DFT results

Calculations on monoclinic CrCo$_2$Ni$_2$ in #12 with mBEEF (remark: doubtful: it includes the strain energy of another functional's geometry) yield a mixing enthalpy with respect to I4/m CrCo$_4$ and I4/m CrNi$_4$ of 61.82 meV/atom.